Computed values

crystal; space group; case; method; total energy with respect to the R3m configuration with 29% unlike-atom pairs [meV/atom]
In₄Ga₃As₇; No. 160; R3m-ordered, unlike-pair fraction 43%; SevenNet-l3i5 (machine-learned potential); -1.021